First-principles data

r²SCAN+rVV10 run on Pu2I2Cl3 (#12) finished: minimum Pu–Cl interatomic distance = 2.88 Å, minimum Pu–I interatomic distance = 3.31 Å
r²SCAN run on BaPr2Sc2O7 (#136) finished: minimum Sc–O interatomic distance = 2.07 Å, minimum Pr–O interatomic distance = 2.32 Å, minimum Ba–O interatomic distance = 2.76 Å
r²SCAN run on NbAuZn (P4/nmm) finished: d_NN(Zn–Zn) = 2.66 Å, minimum Au–Zn interatomic distance = 2.75 Å, d_NN(Nb–Nb) = 2.88 Å
r²SCAN run on Mg2WRh5B2 (#127) finished: minimum Rh–B interatomic distance = 2.14 Å, minimum W–Rh interatomic distance = 2.64 Å, minimum Mg–B interatomic distance = 2.73 Å
r²SCAN+rVV10 run on C9H11Cl3N2O5 (#2) finished: minimum C–Cl interatomic distance = 1.77 Å
r²SCAN+U run on Ce3AmV4O16 (#115) finished: minimum V–O interatomic distance = 1.71 Å, minimum Am–O interatomic distance = 2.42 Å, minimum Ce–O interatomic distance = 2.42 Å
r²SCAN+rVV10 run on BaAlAs2 (#71) finished: minimum Al–As interatomic distance = 2.46 Å, minimum Ba–As interatomic distance = 3.28 Å
r²SCAN run on Np2Rh3Ir3 (#47) finished: minimum Np–Ir interatomic distance = 2.84 Å, minimum Np–Rh interatomic distance = 2.84 Å, minimum Rh–Ir interatomic distance = 2.84 Å
r²SCAN run on BaHgPa2O7 (#119) finished: minimum Pa–O interatomic distance = 2.10 Å, minimum Hg–O interatomic distance = 2.30 Å, minimum Ba–O interatomic distance = 2.88 Å
r²SCAN run on SrAlGeF (#129) finished: minimum Sr–F interatomic distance = 2.48 Å, minimum Al–Ge interatomic distance = 2.59 Å
r²SCAN+rVV10 run on RbBi2Cl7 (#65) finished: minimum Bi–Cl interatomic distance = 2.70 Å, minimum Rb–Cl interatomic distance = 3.63 Å
r²SCAN+rVV10 run on MnUTe3 (#63) finished: minimum Mn–Te interatomic distance = 2.76 Å, minimum U–Te interatomic distance = 3.11 Å
r²SCAN+U run on Cs2NaV3F12 (#148) finished: minimum V–F interatomic distance = 1.88 Å, minimum Na–F interatomic distance = 2.29 Å, minimum Cs–F interatomic distance = 3.08 Å
r²SCAN run on Ba6Ag5Bi (#71) finished: minimum Ba–Ag interatomic distance = 3.51 Å, minimum Ba–Bi interatomic distance = 3.59 Å
r²SCAN+rVV10 run on C2H2CdIN3S (#60) finished: minimum N–H interatomic distance = 1.02 Å, minimum C–H interatomic distance = 1.08 Å, minimum C–N interatomic distance = 1.31 Å, minimum C–S interatomic distance = 1.72 Å, minimum Cd–N interatomic distance = 2.29 Å, minimum Cd–I interatomic distance = 2.82 Å
r²SCAN run on Ni2Pt2Cu (Immm) finished: d_NN(Ni–Ni) = 2.54 Å, minimum Ni–Pt interatomic distance = 2.54 Å, minimum Pt–Cu interatomic distance = 2.63 Å